DFT results

| Formula | Space group | System | Functional | Remark | Result |
|---|---|---|---|---|---|
| SSeZr | C2/m | -0.75% uniaxial strain along [010] | GFN1-xTB (tight binding) | doubtful: it relaxed to a cell whose proportions differ from the given one's by over 8% | minimum optical phonon frequency ω_min at the Γ point (imaginary modes negative) 51.92 cm⁻¹ |
| OSn | Pmn21 | -3% biaxial strain in the (010) plane | rVV10 | - | hole eff. mass (directional harmonic avg.) 0.921 m_0; elastic strain energy 9.187 meV/atom; mean biaxial stress (tension positive) -2.512 GPa |
| AlB7N8 | Fmm2 | at 1 GPa | PBE+D3(BJ) | - | electron effective mass 0.87 m_0 |
| AlInO3 | Pm-3m | - | r2SCAN meta-GGA | - | DOS within ~0.2 eV of EF 0.169 states/eV per atom |
| In3GaP2As2 | R3m | - | DFT (PBE) | - | mean atomic volume 26.6 A^3/atom |
| D019 Al3Y | P63/mmc | -3.6% biaxial strain in the (0001) plane | DFT-LDA | doubtful | DOS within ~0.2 eV of EF 0.448 states/eV per atom; elastic strain energy 22.03 meV/atom |
| HgZn3S3Se | P3m1 | - | SCAN | - | computed band gap 1.09 eV |
| Al2As3Ga | P3m1 | - | GFN1-xTB (tight binding) | - | mean atomic volume 22.4 A^3/atom |